Computed values

| formula | system | functional | zero-point correction to the activation barrier (from the adsorbed state) [eV] | zero-point correction to the transition-state energy (relative to the separated reactants) [eV] | zero-point correction to the adsorption energy before reaction [eV] | zero-point correction to the reaction energy (from the separated reactants to the product) [eV] |
|---|---|---|---|---|---|---|
| Si(100)-2×1 with the dangling bond of every dimer atom saturated by one F | etch step (*Ge)(*Si)(*SiF)SiF + HF(g) → (*Si)(*SiF)SiF2 + *GeH (HF breaking the Si-Ge back bond; Ge in place of one of the site's Si neighbours), in-plane cell area of 1.18 nm² | r2SCAN+rVV10 | -0.08 | -0.03 | 0.05 | 0.01 |